crystal, system, functional, remark, result
Si(111) surface with each topmost Si atom bonded to one H atom, "etch step (*Si)GeHF2 + HCl(g) → *SiH + GeHClF2(g) (HCl breaking the last Ge-Si back bond), simulation cell of 1.15 nm²", transition-state theory on rev-vdW-DF2//r2SCAN+rVV10, r2SCAN+rVV10 missed its lab check on barriers, "log₁₀ of the barrier-crossing rate (s⁻¹ per free site) from the gas phase at 25 °C and 1 Torr -20.0; log₁₀ of the barrier-crossing rate (s⁻¹ per free site) from the gas phase at 250 °C and 1 Torr -10.3; log₁₀ of the barrier-crossing rate (s⁻¹ per free site) from the gas phase at 600 °C and 1 Torr -5.1; log10 k (k in s⁻¹, reaction from the adsorbed state, 25 °C) -14.5; log10 k (k in s⁻¹, reaction from the adsorbed state, 250 °C) -3.3"
"F-covered α-cristobalite SiO2(101), 4.9 F per nm²", "etch step (*O)SiF3 + H(g) → *O• + SiHF3(g) (H• breaking the last Si-O back bond, from the Si side; once the site has reacted with 2 HF), surface area of 1.63 nm² per cell", transition-state theory on rev-vdW-DF2//r2SCAN+rVV10, r2SCAN+rVV10 missed its lab check on barriers; semilocal DFT tends to lower or remove radicals' barriers, "log10 r (r in s⁻¹ per free site) from the gas phase at 1 Torr, 25 °C -23.7; log10 r (r in s⁻¹ per free site) from the gas phase at 1 Torr, 250 °C -11.4; log10 r (r in s⁻¹ per free site) from the gas phase at 1 Torr, 600 °C -4.9"